Computed values

Calculations on an O atom (neighbours Ga at 1.83 Å (which has 4 O), Ga at 1.89 Å (4 O), Zn at 1.94 Å (4 O)) in amorphous InGaZnO4 of low density (5.24 g/cm³) (defect-free, quenched sample 4, 1 eV broadening, energy scale calibrated to ZnO's measured peak) with r²SCAN with half a core hole (remark: such values missed their lab check; a learned potential made the glass) yield an onset of the O K-edge absorption (where the cross-section reaches 0.25 Mb) of 533.09 eV, a centroid of the O K-edge absorption (over 528 to 548 eV) of 539.26 eV, a peak energy of the O K-edge absorption (1st of 2 peaks) of 536.9 eV and a peak energy of the O K-edge absorption (2nd of 2 peaks) of 538.3 eV.